First-principles data

According to HSE06 on r²SCAN geometries, an In atom (bonded to 5 O and 1 H; to 5 O without the defect; 2.38 Å from the defect) at an O vacancy holding one H (charge -1; as H on metal; the missing O was bonded to 3 In; nearest metals In at 1.7 Å, In at 1.9 Å, In at 2.2 Å, In at 3.3 Å and In at 3.7 Å) in In2O3 in the amorphous phase (remark: such values missed their lab check, which had only other elements; a learned potential made the glass; the structure isn't a minimum in HSE06; it may ionize in a larger cell; metals trap two of the electrons, and in HSE06 such forms are almost never as stable as charge +1) has a C_Q (e²qQ/h) of ¹¹⁵In of 279 MHz.
At the HISS level, an O dangling bond (backed by one Ge) with Cl in place of the O near the interface of GeO2 on Ge(001) (5.0 Å into the amorphous GeO2 from interface 2) (remark: one site in one model; shallow levels aren't counted) shows a defect charge stable across the Ge bandgap of 0.00 e.
According to r²SCAN+rVV10, the reaction Zn-O + H2 → Zn-H + H-O of one molecule with one Zn-O bond in ZnSnO3 glass (at one 1.99 Å bond picked as typical, with the attacked Zn bonded to 4 O, and the leaving O to 4 Zn at angles of 90°, 109° and 113° to the bond) (remark: barely checked against measurements; a learned potential made the glass; other bonds change too; probably about 0.2 eV too low, to judge by coupled cluster on molecules; the search is unsure in glasses with a metal; reducing the cations instead may be far more favourable; a higher saddle may lie on the way) has a ΔE‡ (relative to the separated gas molecule and glass) of 1.69 eV.
At the rev-vdW-DF2 level, (CH3)3CNH2 adsorbed on Ru(0001) already carrying 4.9 C2H5 adsorbates per square nanometre (1.02 nm² cell) (remark: this method missed its lab check on clean surfaces; the layer rearranges into a higher form than its reference, and a lower one may exist; the layer has a lower arrangement that the search missed; the search may have missed a lower arrangement of the layer) shows a surface binding energy of the adsorbate, Eb (negative if bound) of -0.51 eV and an adsorption energy difference from the bare surface (positive if weaker) of 0.93 eV.
At the r²SCAN ΔSCF on r²SCAN+rVV10 geometries level, a surface Ni atom (bonded to H and 4 Si, and to B of the adsorbate; 0.2 Å above the adsorbate-free surface's top heavy atom) beside intact adsorbed BH3 on pristine (010) facet of Pnma NiSi (smallest lattice constant b) (coverage 0.89 per nm²) (remark: its lab check passed, but had no case like this; the thin slab distorts; the surface is metastable, as it has a lower form) shows a Ni 2p3/2 BE shift from the substrate signal of -0.64 eV, an initial-state contribution to the Ni 2p3/2 core-level shift relative to the substrate peak of -0.66 eV and a final-state contribution to the Ni 2p3/2 core-level shift relative to the substrate peak of 0.02 eV.
At the DFT-HSE06 level, aluminum on the carbon site (Al(C)) in 4H-carborundum (on the hexagonal site of C, net spin 1 μB at charge 0 and 0 μB at charge -1, in a metastable form at charge -1) (remark: the same atoms are lower as another defect; such energies were too low in their lab check) shows an Eem for electron capture at q = 0 (vertical, if radiative) of 0.93 eV, a vertical defect-to-conduction-band transition energy, initial charge -1 of 1.65 eV, a vertical emission energy for radiative capture of a hole by the defect in charge state -1 of 1.49 eV and a vertical valence-band-to-defect transition energy, initial charge 0 of 2.21 eV.
According to PBEsol on HSE06 geometries, the aluminum-boron pair (Al(B)–B(N)) in hexagonal boron nitride (at the measured lattice, charge +3, spin 1/2, about Cs symmetry, nucleus: B with 3 N at 1.42 to 1.51 Å, 2.55 Å from the atom with the most spin, mean of 2 alike) has a ¹¹B Fermi contact term A_iso of 15.2 MHz, an A_dip(¹¹B) (A∥ = A_iso + 2A_dip) of 1.64 MHz, a CQ(¹¹B) of 3.38 MHz and a Voronoi spin population of the atom of 0.013 electrons.
At the DFT-r2SCAN level, an extra Rb atom in porous organosilicate glass (SiCOH) with two methyl groups to three Si (charge 0, mean over cells' lowest sites) (remark: this method missed its lab check; the glass is a bond-switching model; charge or spin leaves the guest in some cells) shows a distance between Rb and the closest atom of 2.98 Å.